Within HSE06 on r2SCAN geometries, the 48 In atoms in amorphous In-Ga oxide (In:Ga = 2:1) (defect-free, quenched sample 5) (remark: such values missed their lab check, which had only other elements; a learned potential made the glass) is found to have an overall mean magnitude of the ¹¹⁵In NMR quadrupolar coupling C_Q of 202 MHz, a magnitude of the ¹¹⁵In quadrupole coupling constant C_Q averaged over the 15 atoms with 5 O nearest neighbors of 192 MHz, a magnitude of the ¹¹⁵In quadrupole coupling constant C_Q averaged over the 29 atoms with 6 O nearest neighbors of 205 MHz and a magnitude of the ¹¹⁵In quadrupole coupling constant C_Q averaged over the 3 atoms with 7 O nearest neighbors of 162 MHz.